Computed values

Formula  Case  Functional  Remark  Smallest-magnitude principal value of the ⁶⁹Ga hyperfine tensor [MHz]  Intermediate-magnitude principal value of the ⁶⁹Ga hyperfine tensor [MHz]  Largest-magnitude principal value of the ⁶⁹Ga hyperfine tensor [MHz]
α-gallium nitride  fluorine–iron defect pair (FN–FeGa), charge +1, spin 2, about Cs symmetry, nucleus: Ga with 4 N at 1.94 to 1.95 Å, 3.01 Å from the atom with the most spin, mean of 2 alike  HSE06  the isotropic part lacks core polarization  7.18  8.18  10.3